HSE06 ΔSCF on r2SCAN+rVV10 geometries gives a surface O atom (bonded to H and Si, and to Ta of the adsorbate; level with the adsorbate-free surface's top heavy atom) beside the adsorbed product of the step O-TaCl4* + AlMe3 → O-TaMeCl3* + AlMe2Cl (earlier: TaCl5 binds at O-H and loses Cl as HCl) on OH-terminated α-cristobalite SiO₂(101) bearing 4.9 single Si–OH groups per square nanometer (surface concentration Γ = 0.61 nm⁻²) (remark: its lab check passed, but had no case like this; the product may have lower forms) an O 1s core-electron binding energy (CEBE) from the adsorbate-free substrate's vacuum level on a scale anchored to one measured line of 539.14 eV and a binding energy offset of the oxygen 1s photoemission peak from the substrate's own peak of 1.19 eV.